Calculated properties

[PBEsol] rock-salt cesium bromide: lattice parameter a = 7.202 Å, calculated density = 3.784 g/cm^3, mean nearest-neighbour distance = 3.601 Å; vs experiment: a = 7.23 Å (β, rock-salt); CsBr (cubic, Pm-3m): density = 4.44 g/cm³
[PBEsol] Mo2 Ta2 W1 [I4mm, #107], ε_biax = +0.75% in the (001) plane: lattice parameter a = 3.203 Å, unit-cell edge length c = 15.89 Å, calculated density = 15.03 g/cm^3, mean nearest-neighbour distance = 2.740 Å, shortest W–X distance (X in the first shell) = 2.714 Å, distance from W to its farthest first-shell neighbor = 3.229 Å
[PBE+U] Fe2 Li6 Na8 O9 [P1, #1]: lattice parameter a = 6.272 Å, cell parameter along the b axis = 6.320 Å, unit-cell edge length c = 8.991 Å
[PBEsol] Ge2HfN4 [Pm], +3% biaxial strain in the (010) plane: lattice parameter a = 8.349 Å, cell parameter along the b axis = 3.152 Å, unit-cell edge length c = 8.555 Å, calculated density = 6.237 g/cm^3, mean nearest-neighbour distance = 1.902 Å, shortest N–X distance (X in the first shell) = 1.869 Å
[PBE] Nb1 O8 Ru3 [Cmmm, #65], -4.5% axial strain in the [100] direction: lattice parameter a = 6.382 Å, cell parameter along the b axis = 6.647 Å, unit-cell edge length c = 6.139 Å, calculated density = 6.684 g/cm^3, mean nearest-neighbour distance = 1.964 Å, shortest Ru–X distance (X in the first shell) = 1.902 Å
[PBEsol] Al1 Cu2 In1 O4 [P-3m1, #164]: lattice parameter a = 3.068 Å, unit-cell edge length c = 11.51 Å, calculated density = 5.890 g/cm^3, mean nearest-neighbour distance = 1.889 Å, shortest Al–X distance (X in the first shell) = 1.988 Å, distance from Al to its farthest first-shell neighbor = 1.988 Å
[PBE+D3(BJ)] titanium disulfide [P-3m1, #164], ε_biax = -2.4% in the (0001) plane: lattice parameter a = 3.275 Å, unit-cell edge length c = 5.566 Å, calculated density = 3.596 g/cm^3, mean nearest-neighbour distance = 2.391 Å, shortest S–X distance (X in the first shell) = 2.391 Å, distance from S to its farthest first-shell neighbor = 2.391 Å; vs experiment: unstrained TiS2 (C6 (CdI2 type), P-3m1): a = 3.407, c = 5.695 Å (298 K, near-stoichiometric, slightly Ti-rich); unstrained TiS2 (CdI2 type, P-3m1): density = 3.242 g/cm³ (single crystal, measured density)
[PBEsol] FeCoNi [Imm2], -1% uniaxial strain along [100]: lattice parameter a = 2.418 Å, cell parameter along the b axis = 3.538 Å, unit-cell edge length c = 7.446 Å, calculated density = 9.046 g/cm^3, mean nearest-neighbour distance = 2.418 Å, shortest Co–X distance (X in the first shell) = 2.418 Å
[PBE] TmTbFe17 [R3m]: lattice parameter a = 8.412 Å, unit-cell edge length c = 12.38 Å
[PBE+U] Co2 F10 Rb1 Sc1 [Pmma, #51]: lattice parameter a = 7.772 Å, cell parameter along the b axis = 7.325 Å, unit-cell edge length c = 6.648 Å
[PBEsol] Au1 Cs3 Te1 [P63/mmc, #194], external pressure of 2 GPa: lattice parameter a = 8.104 Å, unit-cell edge length c = 8.616 Å, calculated density = 4.901 g/cm^3, mean nearest-neighbour distance = 3.508 Å, shortest Cs–X distance (X in the first shell) = 3.370 Å, distance from Cs to its farthest first-shell neighbor = 3.370 Å
[PBE] Na3As-type rubidium arsenide [P63/mmc, #194], ε_biax = -2% in the (0001) plane: lattice parameter a = 6.050 Å, unit-cell edge length c = 10.97 Å, calculated density = 3.164 g/cm^3, mean nearest-neighbour distance = 3.555 Å, shortest Rb–X distance (X in the first shell) = 3.493 Å, distance from Rb to its farthest first-shell neighbor = 3.961 Å; vs experiment: unstrained Rb3As (Na3As type, P63/mmc): a = 6.057, c = 10.73 Å
[PBEsol] wurtzite manganese mononitride: lattice parameter a = 2.911 Å, unit-cell edge length c = 5.175 Å, calculated density = 6.031 g/cm^3, mean nearest-neighbour distance = 1.832 Å, minimum nearest-neighbour distance for Mn = 1.832 Å
[PBE] Al2 Sn1 [Immm, #71], external pressure of 1 GPa: lattice parameter a = 3.062 Å, cell parameter along the b axis = 3.941 Å, unit-cell edge length c = 10.17 Å, calculated density = 4.675 g/cm^3, mean nearest-neighbour distance = 2.902 Å, shortest Sn–X distance (X in the first shell) = 3.062 Å
[PBEsol] Ga1 In2 N3 [I-4m2, #119]: lattice parameter a = 3.398 Å, unit-cell edge length c = 14.58 Å, calculated density = 6.737 g/cm^3, mean nearest-neighbour distance = 2.063 Å
[r2SCAN] C1 Hf2 N2 Ti1 [Imm2, #44]: lattice parameter a = 3.161 Å, cell parameter along the b axis = 4.489 Å, unit-cell edge length c = 9.477 Å, calculated density = 10.99 g/cm^3, mean nearest-neighbour distance = 2.209 Å, shortest N–X distance (X in the first shell) = 2.215 Å